According to r2SCAN molecular dynamics, the recoil ejection of O from the surface of amorphous Si₂N₂O terminated by 1.7 NH₂, 3.4 OH and 3.4 NH per nm² (single recoil event of 17.06 eV, O knocked outward at 0° to the surface normal, starting 2.79 Å below the highest atom, 2 O-Si bonds to the substrate, 1.18 nm² supercell at 0 K) (remark: a learned potential made the glass) has a force on oxygen directed back towards the surface at 43.6 fs of 0.61 eV/Å and a force on oxygen directed back towards the surface at 52.6 fs of 0.30 eV/Å.

At the r2SCAN molecular dynamics level, the recoil ejection of O from the surface of bare anatase TiO2(101) (9.947 eV primary knock-on atom O in the topmost position, 2 O–Ti bonds to the slab, directed along the normal toward vacuum, 1.16 nm² cell, 0 K, one simulation) shows a force on oxygen directed back towards the surface at 5.09 fs of 5.96 eV/Å, a force on oxygen directed back towards the surface at 11.2 fs of 4.97 eV/Å, a force on oxygen directed back towards the surface at 18.98 fs of 2.54 eV/Å, a force on oxygen directed back towards the surface at 26.69 fs of 1.89 eV/Å, a force on oxygen directed back towards the surface at 37.64 fs of 1.26 eV/Å and a force on oxygen directed back towards the surface at 52.86 fs of 0.63 eV/Å.